Computed values

According to PBEsol ΔSCF on r2SCAN geometries, an O atom (bonded to 1 Si at 1.60 Å and 1 La at 2.20 Å with an angle of 137°; bonded to the added La; 4.5 Å into the amorphous SiO2 from the electrode's outer plane) at La on Si's site (3.0 Å into the amorphous SiO2 from the electrode's outer plane) in a stack of amorphous SiO2 between W(110) electrodes with 1.8 more O per nm² (remark: atoms' shifts narrowly missed their lab check; one small model of the interface; the stack has a lower, rebuilt form; includes a wider rearrangement of the stack; atoms move off their sites; the shift's zero is unsure by a few tenths of an eV) has an O 1s XPS peak shift toward higher binding energy relative to the mean line of defect-free a-SiO2 at 3–5.5 Å from the metal of -1.83 eV, a frozen-orbital (initial-state) contribution to the O 1s BE shift relative to the mean line of defect-free amorphous SiO2 at 3–5.5 Å from the metal of -1.18 eV and a screening part of the O 1s XPS chemical shift, measured from the mean line position 3–5.5 Å away from the metal in amorphous SiO2 with the defect absent of -0.65 eV.
According to r2SCAN ΔSCF, an O atom (bonded to 1 W at 1.99 Å and 2 Hf at 2.09 to 2.14 Å; 2.2 Å from the defect's centre; 2.1 Å into the monoclinic HfO2(010) from the electrode's outer plane) at an O vacancy (1.8 Å into the monoclinic HfO2(010) from the electrode's outer plane) in a stack of monoclinic HfO2(010) between W(110) electrodes with 5.6 more O per nm² (remark: atoms' shifts narrowly missed their lab check; one small model of the interface; the shift's zero is unsure by a few tenths of an eV) has an O 1s core-level binding-energy shift ΔEB from the mean peak position 3 to 5.5 Å from the metal in monoclinic HfO2(010) with the defect absent of -0.70 eV.
According to r2SCAN ΔSCF, an oxygen–hafnium defect pair (O_i–Hf_Al) in corundum (Al2O3) (charge +1, atom: O with 1 O at 1.43 Å, 1 Al at 1.73 Å and 1 Hf at 2.25 Å, part of the defect) (remark: such values missed their lab check) has a binding-energy shift of the O 1s photoemission peak from its position in the defect-free material of 1.99 eV, an O 1s initial-state CLS vs. defect-free bulk of 2.17 eV and a final-state term of the O 1s CLS (referenced to the defect-free bulk) of -0.18 eV.
According to r2SCAN ΔSCF on HSE06 geometries, an O atom (bonded to 2 Hf at 2.07 to 2.32 Å and 2 Zr at 2.10 to 2.28 Å; 2.5 Å from the defect's centre; 5.4 Å into the orthorhombic Hf0.5Zr0.5O2 from the interface) at an O vacancy (charge 0; 4.5 Å into the orthorhombic Hf0.5Zr0.5O2 from the interface) in a stack of (100)-oriented orthorhombic Hf0.5Zr0.5O2 on amorphous SiO2 (remark: atoms' shifts narrowly missed their lab check; one small model of the interface; the alloy is an ordered stand-in) has an O 1s core-level shift relative to the same atom in the defect-free structure of 0.02 eV.
At the HSE06 ΔSCF on r2SCAN geometries level, an O atom (neighbours Zn at 1.94 Å (which has 4 O), Zn at 1.98 Å (4 O), In at 2.21 Å (6 O), In at 2.26 Å (5 O); 2.57 Å from the defect) at interstitial H (charge -1; as H on metal; nearest metals Zn at 1.7 Å, In at 2.0 Å, Zn at 2.5 Å, Zn at 3.2 Å and In at 3.3 Å) in non-crystalline In-Zn oxide of metal composition In:Zn = 5:1 (remark: not checked against measurements; a learned potential made the glass; usually not the lowest form at this charge; without the cell's charged background, about 0.2 eV higher per unit of positive charge) shows a ΔEB(O 1s) with respect to the pristine-film O average of -0.30 eV.
According to HSE06 ΔSCF, an O atom (bonded to 3 Al at 1.82 to 1.88 Å and 1 Zn at 2.23 Å; 4.6 Å from the defect's centre; 0.2 Å into the amorphous Al2O3 from the interface) at an O vacancy (charge +2; 2.2 Å into the amorphous InGaZn4O7 from the interface) in a stack of non-crystalline Al2O3 layer over a non-crystalline InGaZn4O7 underlayer (remark: atoms' shifts narrowly missed their lab check; one small model of the interface) has an O 1s core-level shift relative to the same atom in the defect-free structure of 0.81 eV.
At the r2SCAN ΔSCF level, a silicon–silicon defect pair (Si_Y–Si_Y) in cubic Y2O3 (charge +2, on the Y site with 6 O at 2.25 to 2.33 Å, atom: O with 1 Si at 1.69 Å and 3 Y at 2.43 to 2.54 Å, 1.7 Å from the defect) (remark: such values missed their lab check) shows a binding-energy shift of the O 1s photoemission peak from its position in the defect-free material of 1.66 eV, an O 1s initial-state CLS vs. defect-free bulk of 1.24 eV and a final-state term of the O 1s CLS (referenced to the defect-free bulk) of 0.42 eV.
According to HSE06 ΔSCF, an O atom (bonded to 2 Si at 1.59 to 1.65 Å with an angle of 129°; 3.9 Å from the defect's centre; 3.3 Å into the amorphous SiO2 from the interface) at an N vacancy (charge +3; 0.6 Å into the GaN from the interface) in a stack of SiO2 on (1-100) GaN (remark: atoms' shifts narrowly missed their lab check; one small model of the interface; includes a wider rearrangement of the stack; atoms move off their sites; not converged with the cell's size) has an O 1s core-electron binding energy shift (ΔCEBE), zeroed at the interior average of the amorphous SiO2 film without the defect of 3.18 eV.
According to PBEsol ΔSCF on r2SCAN+rVV10 geometries, an O atom (in a molecule with no bond to the surface; bonded to C and Si; one of 3 alike) of intact adsorbed (3-aminopropyl)triethoxysilane on β-Si3N4(0001) termination carrying 6.0 NH2 + 6.0 NH per nm² (adsorbate coverage of 0.67 per nm²) (remark: not checked against measurements) has a core-level O 1s binding-energy shift (relative to O bonded to C and Si in gaseous APTES) of -0.65 eV.
At the r2SCAN ΔSCF on HSE06 geometries level, an O atom (bonded to 1 Ge at 1.65 Å; 0.0 Å from the defect's centre; 5.1 Å into the amorphous GeO2 from the interface) at an O dangling bond (backed by one Ge) (charge -1; 5.1 Å into the amorphous GeO2 from the interface) in a stack of GeO2-covered Ge(001) (remark: atoms' shifts narrowly missed their lab check; one small model of the interface) shows an O 1s core-level shift relative to the same atom in the defect-free structure of -4.40 eV.
At the RPBE ΔSCF on r2SCAN+rVV10 geometries level, an O atom (bonded to C and Si, and to Ta of the surface; O-C 1.43 Å, O-Si 1.84 Å, O-surface Ta 2.21 Å; one of 2 alike) of intact adsorbed Si(OEt)4 on bare cubic TaN(100), distorted (coverage 0.65 per nm²) (remark: not checked against measurements; the thin slab distorts; the surface is metastable, as it has a lower form; the slab is probably too thin, so it may be 0.4 eV off; the hole is probably overscreened in this small cell) shows a core-level O 1s binding-energy shift (relative to O bonded to C and Si in gaseous Si(OEt)4, after adding the adsorbate-free surface's work function) of -1.34 eV.
At the r2SCAN ΔSCF on r2SCAN+rVV10 geometries level, an O atom (bonded to 2 Si of the surface; one of 2 alike) of reacted O2 (split into 2 × O (on Si)) on chlorine-passivated Si0.5Ge0.5(100)-2×1 surface (one Cl on each dimer atom) (adsorbate coverage of 0.82 per nm²) (remark: not checked against measurements; one random arrangement of the alloy; other products may be lower) shows an EB(O 1s) − EB(O 1s of O bonded to 2 H in gas-phase H2O) of -2.74 eV, an O 1s BE shift, initial-state part (reference: O bonded to 2 H in gas-phase H2O) of 1.42 eV and a final-state effect on the O 1s core-electron binding energy shift from O bonded to 2 H in gaseous H2O of -4.16 eV.
According to HSE06 ΔSCF on r2SCAN geometries, an O atom (neighbours Ga at 1.82 Å (which has 4 O), Ga at 1.86 Å (4 O), In at 2.23 Å (6 O)) in non-crystalline In-Ga oxide of metal composition In:Ga = 1:5 (pristine, quenched model 3) (remark: not checked against measurements; a learned potential made the glass) has a ΔEB(O 1s) with respect to the pristine-film O average of 0.12 eV.
According to r2SCAN ΔSCF, a vacancy–lanthanum defect pair (V_O–La_Hf) in zircon-type HfSiO4 (charge -1, atom: O with 1 Si at 1.60 Å, 1 Hf at 2.16 Å and 1 La at 2.35 Å, 2.4 Å from the defect) (remark: such values missed their lab check) has a binding-energy shift of the O 1s photoemission peak from its position in the defect-free material of -0.74 eV, an O 1s initial-state CLS vs. defect-free bulk of -0.76 eV and a final-state term of the O 1s CLS (referenced to the defect-free bulk) of 0.02 eV.
According to HSE06 ΔSCF on r2SCAN geometries, an O atom (neighbours Ga at 1.88 Å (which has 3 O), In at 2.10 Å (5 O), In at 2.14 Å (5 O); 2.59 Å from the defect) at an O vacancy with one H 2.7 Å away (charge -1; as H on metal; the missing O was bonded to 3 In; the metals nearest to the vacant site are Ga at 1.6 Å, In at 2.1 Å, In at 2.1 Å, In at 2.2 Å and In at 3.9 Å) in amorphous 10:1:1 indium-gallium-zinc oxide (remark: not checked against measurements; a learned potential made the glass; it may ionize in a larger cell; metals trap two of the electrons, and in HSE06 such forms are almost never as stable as charge +1; without the cell's charged background, about 0.2 eV higher per unit of positive charge) has a ΔEB(O 1s) with respect to the pristine-film O average of -0.42 eV.
At the r2SCAN ΔSCF level, an O atom (neighbours Ga at 1.83 Å (which has 4 O), Zn at 1.95 Å (4 O), Ga at 1.96 Å (3 O); 2.96 Å from the defect) at an O vacancy with one H 2.0 Å away (charge -1; as H on metal; the missing O was bonded to 1 In and 2 Ga; the metals nearest to the vacant site are Ga at 1.5 Å, In at 1.6 Å, Ga at 2.3 Å, Ga at 3.3 Å and Zn at 3.6 Å) in amorphous In-Ga-Zn oxide (In:Ga:Zn = 1:4:1) (remark: not checked against measurements; a learned potential made the glass; metals trap two of the electrons, and in HSE06 such forms are almost never as stable as charge +1; without the cell's charged background, about 0.2 eV higher per unit of positive charge) shows a ΔEB(O 1s) with respect to the pristine-film O average of 0.26 eV.
At the HSE06 ΔSCF on r2SCAN geometries level, an O atom (neighbours Ga at 1.85 Å (which has 4 O), Zn at 1.88 Å (4 O), Ga at 1.92 Å (4 O)) in amorphous 1:3:2 indium-gallium-zinc oxide (pristine, quenched model 8) (remark: not checked against measurements; a learned potential made the glass) shows a ΔEB(O 1s) with respect to the pristine-film O average of 0.35 eV.
According to HSE06 ΔSCF, an O atom (bonded to 1 H at 0.97 Å, 1 Ga at 1.86 Å and 1 In at 2.35 Å; bonded to the added H; 6.3 Å into the amorphous InGaZnO4 from the interface) at C on O's site with added H (charge +5; 5.2 Å into the amorphous InGaZnO4 from the interface) in a stack of non-crystalline SiO2 layer over a non-crystalline InGaZnO4 underlayer (remark: atoms' shifts narrowly missed their lab check; one small model of the interface; includes a wider rearrangement of the stack; an unsure alignment; atoms move off their sites) has an O 1s core-level shift relative to the same atom in the defect-free structure of 1.54 eV.
At the r2SCAN ΔSCF on r2SCAN+rVV10 geometries level, an O atom (bonded to S, and to Hf of the surface) of intact adsorbed SOCl2 on a-HfO2 (6.7 OH/nm²) (adsorbate coverage of 0.84 per nm²) (remark: not checked against measurements; one small patch, and a learned potential made the glass; at best metastable, as a reacted form is lower) shows an O 1s XPS chemical shift referenced to the O atom bonded to S in the free SOCl2 molecule of -1.63 eV, an O 1s CLS in the initial-state approximation, relative to O bonded to S in isolated SOCl2 molecules of -0.04 eV and an O 1s core-level shift minus its initial-state part, relative to O bonded to S in gas-phase SOCl2 of -1.59 eV.
At the PBEsol ΔSCF on r2SCAN geometries level, zirconium-site lithium in m-ZrO2 (charge -1, atom: O with 1 O at 1.49 Å, 1 Li at 2.08 Å and 1 Zr at 2.17 Å, 2.1 Å from the defect) (remark: such values missed their lab check) shows an O 1s binding energy shift with respect to the corresponding site in the pristine bulk of 1.57 eV and an O 1s BE shift referenced to the mean over O sites in the pristine host of 1.35 eV.
According to r2SCAN ΔSCF on HSE06 geometries, an O atom (bonded to 2 Si at 1.62 Å with an angle of 175°; 4.9 Å from the defect's centre; 0.5 Å into the amorphous Si4O5N2 from the interface) at an O vacancy (charge 0; 4.7 Å into the amorphous Si4O5N2 from the interface) in a stack of Si4O5N2-covered Si(001) (remark: atoms' shifts narrowly missed their lab check; one small model of the interface) has an O 1s core-electron binding energy shift (ΔCEBE), zeroed at the interior average of the amorphous Si4O5N2 film without the defect of -0.68 eV.
According to LAK ΔSCF on r2SCAN geometries, an O atom (neighbours Zn at 2.03 Å (which has 5 O), In at 2.05 Å (4 O), In at 2.11 Å (4 O); 2.75 Å from the defect) at an O vacancy holding two H (charge 0; as two H on metals; the missing O was bonded to 4 In; nearest metals In at 2.1 Å, In at 2.2 Å, In at 2.3 Å, In at 2.4 Å and Ga at 3.2 Å) in amorphous 4:1:1 indium-gallium-zinc oxide (remark: not checked against measurements; a learned potential made the glass) has a ΔEB(O 1s) with respect to the pristine-film O average of -0.06 eV.
At the r2SCAN ΔSCF level, an O atom (neighbours Zn at 1.90 Å (which has 3 O), Zn at 1.97 Å (4 O), Zn at 2.04 Å (5 O), In at 2.48 Å (5 O); 2.96 Å from the defect) at interstitial H (charge -1; as H on metal; nearest metals Zn at 1.7 Å, In at 1.9 Å, Zn at 2.2 Å, Zn at 3.3 Å and Zn at 3.3 Å) in amorphous 5:1:6 indium-gallium-zinc oxide (remark: not checked against measurements; a learned potential made the glass; usually not the lowest form at this charge; without the cell's charged background, about 0.2 eV higher per unit of positive charge) shows a ΔEB(O 1s) with respect to the pristine-film O average of -0.20 eV.
At the PBEsol ΔSCF on HSE06+D3(BJ) geometries level, an O atom (bonded to 3 Hf at 2.01 to 2.17 Å; 2.5 Å from the defect's centre; 4.1 Å into the amorphous HfO2 from the interface) at an O vacancy (charge 0; 3.2 Å into the amorphous HfO2 from the interface) in a stack of amorphous HfO2 on monolayer WS2 (remark: atoms' shifts narrowly missed their lab check; one small model of the interface) shows an O 1s core-electron binding energy shift (ΔCEBE), zeroed at the interior average of the amorphous HfO2 film without the defect of 0.00 eV, an initial-state part of ΔEB(O 1s) w.r.t. the mean EB of interior sites in amorphous HfO2 with the defect absent of 0.19 eV and a screening contribution to the O 1s binding-energy shift with respect to the average inside the a-HfO2 without the defect of -0.19 eV.